Calculated properties

MgZrNb2N4 (space group Pmma) by DFT-r2SCAN -> net moment 0.00 μB per atom
CsS (space group Immm, orthorhombic) by DFT-PBE -> net moment 0.00 μB per atom
MgHfF₆ (space group P312, trigonal) by PBE0 -> net moment 0.00 μB per atom
Cu₃MgMn₄O₁₂ (space group Im-3, cubic) by DFT-PBE -> net moment 0.45 μB per atom
LiIrGe (space group Pnma) by DFT-r2SCAN -> net moment 0.00 μB per atom
Tl₂Pt₃O₄ (space group I4/mmm, tetragonal) by rev-vdW-DF2 -> net moment 0.00 μB per atom
K₂PdI₆ (space group P4/mnc, tetragonal) by r²SCAN+rVV10 -> net moment 0.00 μB per atom
YOs₃Si₂ (space group P6/mmm, hexagonal) by DFT-r2SCAN -> net moment 0.15 μB per atom
BeSiO₃ (space group P4₂/ncm, tetragonal) by DFT-HSE06 -> net moment 0.00 μB per atom
Rb2Pb2TeSe2 (space group C2/c) by r²SCAN+rVV10 -> net moment 0.00 μB per atom
TaNbC2 (space group P63/mmc) by DFT-r2SCAN -> net moment 0.00 μB per atom
ScIrGe₂ (space group Pnma, orthorhombic) by DFT-r2SCAN -> net moment 0.00 μB per atom